First-principles data

PET-OMat-S (machine-learned potential) predicts that Ir3Te4 (iridium telluride) [R-3m, #166] (-1.6% (11-20) biaxial strain) has a volume of 23.5 Å³ per atom.
DFT-r2SCAN predicts that SrSiF6 [R-3, #148] (in the SrGeF6 lattice) (remark: doubtful: it relaxed to a cell whose proportions differ from the given one's by over 8%) has a mean electron effective mass of 0.57 electron masses.
DFT-PBEsol gives NbC (niobium carbide) [Immm, #71] (remark: doubtful: the cell isn't fully relaxed) a bulk modulus of 322 GPa. Experiment gives NbC (NaCl type, Fm-3m) a bulk modulus of 311 GPa.
rigid-ion Morse (force field) predicts that Ca2FeCuO4 (calcium iron copper oxide) [C2/m, #12] (under 4.5 GPa pressure) (remark: doubtful: it relaxed to a cell whose proportions differ from the given one's by over 8%) has a volume of 11.6 Å³ per atom.
DFT (LDA) predicts that the Co-Cu-Ni compound Co4Cu5Ni [P2/m, #10] has a density of states within about 0.2 eV of the Fermi level of 1.211 states/eV per atom, a spin polarisation near the Fermi level of -66.55 % and a largest spin moment on one atom of 1.633 μB.
mBEEF predicts that the Cr-Co compound CrCo5 [P4/mmm, #123] has a density of states within about 0.2 eV of the Fermi level of 0.665 states/eV per atom, a spin polarisation near the Fermi level of -24.51 % and a largest spin moment on one atom of 1.814 μB.
MACE-MPA-0 (machine-learned potential) gives the Ti-Ag-Al compound Ti4AgAl5 [P4/mmm, #123] a shear modulus (Hill average) of 57.77 GPa, a Young's modulus (Hill average) of 149.2 GPa, an elastic constant C11 of 220.5 GPa, an elastic constant C12 of 46.10 GPa, an elastic constant C13 of 92.17 GPa and an elastic constant C33 of 170.4 GPa.
DFT-r2SCAN gives TaNb6WC4 (tantalum niobium tungsten carbide) [P3m1, #156] (+0.5% (0001) biaxial strain) a volume of 14.0 Å³ per atom.